CHCHCCHC* dissociation to CCHCCHC* + H* at the (111) surface of rhodium / rev-vdW-DF2 (remark: not checked against measurements) / reaction energy relative to isolated adsorbed species, without coadsorbate interactions 0.30 eV
Σ9 (114)[1-10] symmetric tilt grain boundary in diamond-cubic Ge / r²SCAN (remark: a lower structure may exist; may depend on the cell's size; the boundary is a wide layer) / distance from the center of the largest interstitial hole to the nearest nucleus 3.05 angstrom
TiN(111) surface with 1 ML of NH at the lattice positions of the next N layer, HfCl4 adsorbed, 0.93 nm² of surface per supercell / optB88-vdW//r²SCAN+rVV10 (remark: not checked against measurements) / E_ads of the molecule (negative = bound) -1.43 eV
dried amorphous SiO2, with strained, exposed Si and 1.4 free OH per nm², surface Si atom (bonded to 4 O, and to O of the adsorbate; 1.0 Å below the adsorbate-free surface's top heavy atom; one of 2 alike) beside intact adsorbed Si(nPr)(OMe)3, coverage 0.69 per nm² / HSE06 ΔSCF on r²SCAN+rVV10 geometries (remark: its lab check passed, but had no case like this; one small patch, and a learned potential made the glass; the surface is metastable, as it has a lower form) / Si 2p3/2 BE (vs. E_vac of the adsorbate-free surface, one-point calibration to experiment) 109.48 eV / Si 2p3/2 core-level shift with respect to the substrate line 0.63 eV
Al2O3 (amorphous), one Ar atom, lowest-energy site in one cell, centered 2.51 Å from the nearest atom of the pristine glass, shortest contact Ar–O 2.69 Å / r²SCAN+rVV10 (remark: not checked against measurements; a learned potential made the glass) / solution energy (relative to the free gas, negative if bound) 0.68 eV / zero-point energy (ZPE) contribution to the energy of solution 0.03 eV
tin at the coincidence-lattice interface between the (110) face of Mo and the (001) face of TiN, lowest-energy site, one solute atom per 0.84 nm², 12:10 surface unit cell match, twist angle 26.2°, TiN strain -1.9% and -4.1% / r²SCAN (remark: an idealized interface, with no sites tried inside the TiN) / nearest Mo neighbour distance from the Sn solute 2.78 angstrom / atoms-in-molecules (AIM) charge of the Sn solute atom -0.14 e / atomic volume of the Sn solute (Voronoi) 18.5 Å³
amorphous InGaZnO4 with 6.9 OH groups per square nanometer, reaction O-AlCl2* + H2O → O-AlCl(OH)* + HCl (co-reactant's ligand exchange; following O-H* + AlCl3 → O-AlCl2* + HCl; the grafted Al is bonded to one O and one OH of the surface), slab model with a 1.16 nm² lateral cell / transition-state theory on HSE06-D3(BJ)//r²SCAN+rVV10 (remark: r2SCAN+rVV10 missed its lab check on barriers; a higher saddle may lie on the way; one patch of a glass that a learned potential made; the barrier may be largely the molecule's release from another site; the products lie above the transition state) / lg(k/s⁻¹), adsorbed state → TS, at 300 °C 5.1 / lg(k/s⁻¹), adsorbed state → TS, at 400 °C 6.2
a-InGaZnO (In:Ga:Zn = 1:3:2), O atom (neighbours Ga at 1.84 Å (which has 3 O), Ga at 1.88 Å (4 O), Zn at 2.02 Å (4 O); 3.26 Å from the defect) at an O vacancy holding one H (charge 0; as H on metal; the missing O was bonded to 2 Ga and 1 Zn; nearest metals Zn at 1.4 Å, Ga at 1.9 Å, Ga at 2.3 Å, Zn at 3.1 Å and Zn at 3.7 Å) / r²SCAN (remark: not checked against measurements; a learned potential made the glass; this form is never the stable one in HSE06) / A_iso(¹⁷O) -33.0 MHz / ¹⁷O HFC tensor principal value of least magnitude -22.1 MHz / ¹⁷O HFC tensor principal value of intermediate magnitude -22.5 MHz / ¹⁷O hyperfine principal value (largest in magnitude) -54.3 MHz
the reaction CNH* → CN* + H* on Ru(10-11) / optB88-vdW//rev-vdW-DF2 (remark: not checked against measurements) / reaction energy relative to isolated adsorbed species, without coadsorbate interactions -0.28 eV
Si-O hydrolysis aided by F⁻ (aqueous, SiO2 modeled as the cluster SiF3-OSiH3), 3 additional explicit water molecules, 1 M etchant, associative mechanism / ωB97M-V/SMD//B3LYP-D4 (remark: this method missed its lab check) / gas-phase electronic term ΔE‡_gas of the Gibbs energy of activation at 25 °C 29.8 kJ mol⁻¹ / continuum solvation contribution to ΔG‡ at 25 °C 46.5 kJ mol⁻¹ / ZPE contribution to ΔG‡ at 25 °C -11.0 kJ mol⁻¹ / thermal enthalpy contribution to the Gibbs free energy of activation at 25 °C 1.7 kJ mol⁻¹ / ΔG‡ − ΔH‡ at 25 °C (entropic term, −TΔS‡) -6.7 kJ mol⁻¹
In-site-doped InAs (F-43m) with 5.6×10²⁰ Si atoms per cm³ (3.12% of that sublattice), periodic doping, neutral charge state, lattice vectors held at pristine r2SCAN+rVV10 values, SOC off / TASK on r²SCAN geometries (remark: not checked against measurements; the sampled k-points may miss some valleys) / Fermi energy measured from the bottom of the conduction band in the dopant-free host with as many added electrons and a uniform neutralizing background 1.258 eV
the reaction I2* → 2 I* on Al-terminated Al3Ti(110) / optB88-vdW//rev-vdW-DF2 (remark: the same calculation in rev-vdW-DF2 missed its lab check; no saddle, as the path falls straight to the products; a reactant or product has no intact minimum) / maximum energy along the proposed reaction path, relative to the gas-phase reactant -2.71 eV
gas-phase dissociative electron attachment e⁻ + InCl3(NHMe2) → InCl2(NHMe2)⁻ + Cl / B2GP-PLYP-D3(BJ)//ωB97X-D3(BJ) (remark: not checked against measurements) / thermochemical threshold at 0 K 1.35 eV
polar orthorhombic (Pca21) ZrO2 with Gd on 6.25% of the cation sites and compensating vacancies on 1.56% of the O sites, (111) film, in-plane biaxial strain -1%, a single quasi-random Zr30Gd2O63 configuration / r²SCAN (remark: not checked against measurements) / ε_r^S (static, mean) 27.0 / static dielectric constant normal to the film at fixed strain 26.4 / tr(ε_∞)/3 4.96 / ε_11^S (static, a = long axis) 21.3 / static dielectric tensor component ε_22 at constant strain 27.4 / clamped static relative permittivity along the polar axis c 32.4
As-doped Ge (Fd-3m, 3.4×10²⁰ cm⁻³, 0.781 at.% substitutional As), periodic neutral impurities, r2SCAN lattice of the undoped host, spin-orbit coupling neglected, conduction band minimum taken at the L point / r²SCAN (remark: not checked against measurements) / valence-band shift ΔE_v relative to the undoped crystal, aligned at the host cores -0.030 eV / spectral weight retained by the valence band edge 99 % / As character of the VBM 0.6 % / host-core-aligned shift of the conduction band minimum (CBM) with doping -0.053 eV / band-unfolding weight of the CBM state 96 % / CBM weight on As 1.2 %
the gas-phase dissociation SiPhCl2 → SiPhCl + Cl / B2GP-PLYP-D3(BJ)//ωB97X-D3(BJ) (remark: not checked against measurements) / D_0 3.23 eV